Computed values

formula & symmetry & system & method & remark & result \\
\hline
Sn$_{2}$Ni$_{3}$Ag$_{2}$(001) surface & C2/m & 10.2 Å film & r²SCAN & - & density of states N(E) averaged over approximately E$_{F}$ ± 0.2 eV 0.630 states/eV per atom \\
ordered AlP$_{0.75}$Sb$_{0.25}$ & Amm2 & neutral Sb-on-Al antisite (Sb$_{\mathrm{Al}}$) (next to 2 P and 2 Sb), 32-atom cell, from the pure elements & r²SCAN & doubtful & energy of formation 3.06 eV \\